Simulation summary

crystal & space group & functional & result \\
\hline
LiMnO4 & C2/m & HSE06 & calculated band gap 2.7 eV \\
Pd$_{4}$B & P6$_{3}$/mmc & r2SCAN & net magnetic moment μ 0.0 μB/atom \\
SrDy2Al2O7 & I4/mmm & r2SCAN & volume per atom 11 A^3/atom \\
MgC$_{2}$ & P4$_{2}$/mnm & an optimally tuned hybrid & calculated band gap 4.8 eV \\